Calculated properties

r2SCAN+rVV10 predicts that the band of the bend of H bonded to two Si (one mode per cell) at the reacting site after the step SiH2CH3* → SiH* + CH4(g) (at two bonded surface atoms (Si-SiH2CH3 and Si-H)) on otherwise H-passivated (110) surface of Si (lateral cell size 1.3 nm²) (remark: the product may have lower forms) has a harmonic frequency of 684 cm⁻¹ and a harmonic wavenumber ν̃ of the deuterated analogue (D instead of H) of 495 cm⁻¹.